Computed values

## PtGaTaO6 (P42nm), at 600 K
r2SCAN results
lattice thermal conductivity along the a axis within a single 100 nm grain: 4.8 W m⁻¹ K⁻¹
lattice thermal conductivity along the b axis within a single 100 nm grain: 4.8 W m⁻¹ K⁻¹
grain-interior phonon thermal conductivity parallel to c at 100 nm grain size: 4.3 W m⁻¹ K⁻¹

## PuBr3-type Br3Nd, p-type conduction
r2SCAN + SOC results
peak relaxation-time-normalized power factor at 300 K: 5.4 ×10¹⁰ W/(m K² s)
peak relaxation-time-normalized power factor at 600 K: 14 ×10¹⁰ W/(m K² s)
peak relaxation-time-normalized power factor at 900 K: 23 ×10¹⁰ W/(m K² s)

## monoclinic Ba2Li3N4Ta (C2/c, monoclinic)
r2SCAN results
E_above_hull: 0.0 meV per atom
atomization energy per atom: 4.62 eV per atom
density: 5.73 g/cm³
formation energy with SOC: -1.033 eV per atom

## tetragonal CdMg2Se4Zn (I-42m, tetragonal)
r2SCAN and r2SCAN+rVV10 results
remark: signs depend on the cell's orientation
electrooptic constant r63: 1.83 pm/V
electrooptic constant r41: 1.67 pm/V

## orthorhombic BaCsPS4 (Pnma, orthorhombic), p-type conduction
HSE06 + SOC results
peak relaxation-time-normalized power factor at 300 K: 12 ×10¹⁰ W/(m K² s)
peak relaxation-time-normalized power factor at 600 K: 19 ×10¹⁰ W/(m K² s)
peak relaxation-time-normalized power factor at 900 K: 23 ×10¹⁰ W/(m K² s)

## MgTeO3 (Pnma)
r2SCAN results
highest infrared-active longitudinal optical mode frequency: 749 cm⁻¹

## NiAs-type PtSn (P63/mmc, hexagonal)
r2SCAN results
superconducting critical temperature Tc at μ* = 0.10: 0.26 K
superconducting critical temperature Tc at μ* = 0.16: 0.00 K

## trigonal CuMgP2Y (P3m1, trigonal)
r2SCAN results
NLO coefficient d_powder: 25.9 pm/V
maximum second-order NLO coefficient d for co-polarized fundamental and SH waves: 33.8 pm/V
Miller's ratio: 0.019 pm/V